{"formula": "SrLaAgAu", "sg": "#38", "xc": "r²SCAN", "states at the Fermi level per eV per atom of its element (Sr 4d)": 0.61, "states at the Fermi level per eV per atom of its element (La 5d)": 1.34, "states at the Fermi level per eV per atom of its element (La 4f)": 0.14, "states at the Fermi level per eV per atom of its element (Ag 4d)": 0.030, "states at the Fermi level per eV per atom of its element (Au 5d)": 0.048}
{"formula": "TlPaVO5", "sg": "#15", "xc": "r²SCAN", "sizes of spin moments (with spin-orbit coupling, V) [μB]": 0.67, "net spin moment (with spin-orbit coupling) [μB per formula unit]": 0.99}
{"formula": "Pt2RhS4", "sg": "Imma", "xc": "r²SCAN", "states at the Fermi level [per eV per atom]": 0.52}
{"formula": "LaPtAg", "sg": "#63", "xc": "r²SCAN", "states at Fermi level with spin-orbit coupling [per eV per atom]": 0.52}